DFT results

Compound; Symmetry; Case; Theory; Bader charge of the Ta atom in charge state +3 [e]
rhombohedral BaTiO3; R3m; Ta on Ba's site; r2SCAN; 2.96